{"compound": "zinc-blende CdTe", "space_group": "F4̄3m", "system": "substitutional mercury on the cadmium site (Hg_Cd), in the q = 0 charge state", "method": "r2SCAN", "average net Bader charge of 4 tellurium atoms at a distance of 2.8 Å from the defect centre [e]": -0.49, "average net Bader charge of 11 cadmium atoms at a distance of 4.6 Å from the defect centre [e]": 0.59, "Q_Te (Bader, single atom at r = 5.4 Å from the defect centre) [e]": -0.59}